At the harmonic transition-state theory on r2SCAN+rVV10//rev-vdW-DF2 level, the elementary step AlI$_3$* + * → AlI$_2$* + I* on Mo(111) (remark: the same calculation in rev-vdW-DF2 missed its lab check on barriers; it probably has a faster way to split) shows a log₁₀ of the forward rate constant k$_f$ (s⁻¹) at 200 °C of 11.4, a log₁₀ of the forward rate constant k$_f$ (s⁻¹) at 300 °C of 11.5, a log₁₀ of the forward rate constant k$_f$ (s⁻¹) at 400 °C of 11.6, a log10 of the reverse rate constant in s⁻¹ at 300 °C, per site at unit coverages of 5.1 and a common logarithm of the reaction probability per molecule striking the surface from the gas at 300 °C of 0.0.